An In atom (bonded to 5 O; to 4 O without the defect; 3.42 Å from the defect) at an O vacancy holding two H (charge 0; as two H on metals; the missing O was bonded to 3 In; nearest metals In at 1.8 Å, In at 2.3 Å, In at 2.4 Å, In at 3.1 Å and In at 3.3 Å) in amorphous indium-zinc oxide (5:1 In:Zn) was studied in LAK on r2SCAN geometries (remark: such values missed their lab check, which had only other elements; a learned potential made the glass), where its ¹¹⁵In NQCC (C_Q) equals -246 MHz.
the reaction CH3CCH3* → CH3CCH2* + H* on Ni/Si-terminated NiSi(010) (axes b < a < c) was studied in rev-vdW-DF2 (remark: the barrier may be too low, as DFT didn't follow the whole path), where its breaking C-H bond distance at the TS equals 1.80 Å, its ν‡ (magnitude of the imaginary frequency, fixed slab) equals 273 cm^-1, its q_ads(TS), net Bader charge equals -1.36 e and its E_ZPE(TS) − E_ZPE(IS) equals -0.15 eV.
B3-type AlN with cation-site occupancies of 8.33% Be and 8.33% Ge (zero pressure, one Al40Be4Ge4N48 SQS) was studied in r²SCAN (remark: the same calculation in HSE06 missed its lab check), where its calculated band-gap energy (counting any defect levels) equals 3.35 eV.
The band of the Zr-O stretch of O bonded to Hf and Zr (mixed with the Hf-O stretch of O bonded to Hf and Zr; one mode per cell) at the reacting site after the step Hf-O-H* + ZrCl4 → Hf-O-ZrCl3* + HCl (earlier: HfCl4 binds at O-H and loses Cl as HCl, then H2O replaces the grafted group's Cl with OH, releasing HCl (three times)) on α-cristobalite SiO2(101) slab bearing 4.9 single silanols (≡Si-OH) per square nanometer of surface (cell covering 1.6 square nanometres) was studied in rev-vdW-DF2 (remark: not checked against measurements; the product may have lower forms; less sure, as it couples to atoms that were held), where its infrared band strength per cell for out-of-plane polarisation equals 21 km/mol.
Within PBEsol on HSE06 geometries, hafnium substituting for germanium complexed with nitrogen substituting for oxygen (Hf_Ge–N_O) in α-quartz germanium dioxide (charge +1, spin 1, about C1 symmetry, nucleus: Ge with 3 O at 1.73 Å and 1 N at 1.90 Å, 1.9 Å from the atom with the most spin) is found to have a nuclear quadrupole coupling constant C_Q of ⁷³Ge of -17.1 MHz and a net spin within the atom's Voronoi cell of 0.002 electrons.
the reaction O3* → O2* + O* on Ru(10-15) precovered with 1.2 DMPD per nm² (1.69 nm² cell, dmpd: 2,4-dimethylpentadienyl) was studied in RPBE//rev-vdW-DF2 (remark: no saddle was found on the path), where its barrier along the proposed path, relative to the gas-phase reactant equals -3.35 eV.
an O vacancy with added 2 H near the interface of Al2O3 on In0.5Ga0.5As(110) (0.3 Å into the amorphous Al2O3 from interface 1, the upper (110) face of In0.5Ga0.5As against Al2O3) was studied in HISS (remark: one site in one model; one charge is only metastable; includes a wider rearrangement of the stack; the same calculation in HSE06 missed its lab check), where its +2/+1 trap level above the In0.5Ga0.5As valence band edge equals 2.40 eV.
Within r²SCAN, an In atom (bonded to 5 O at 2.06 to 2.43 Å) in amorphous 5:1:6 indium-gallium-zinc oxide (defect-free, melt-quenched sample 7) (remark: such values missed their lab check, which had only other elements; a learned potential made the glass) is found to have a ¹¹⁵In NQCC (C_Q) of 77 MHz and an electric field gradient asymmetry parameter of 0.83.